First-principles data

tetragonal rutile vanadium dioxide, (001) surface, t_film = 7.0 Å by r2SCAN => total magnetic moment per atom 0.20 μB/atom